DFT results

crystal	space group	theory	result
rhombohedral ScAl₂InO₆	R3, No. 146	GGA-PBEsol	E_f -2.86 eV per atom
TaNbC	P3m1	PET-OMAD-S (machine-learned potential)	incompressibility 209 GPa
trigonal CoNiPI	P3m1, No. 156	PW91	calculated VBM–CBM gap 0.00 eV
cubic Sr₂WReO₆	Fm3̄m, No. 225	MACE-MPA-0 (machine-learned potential)	volume 13.5 Å^3/atom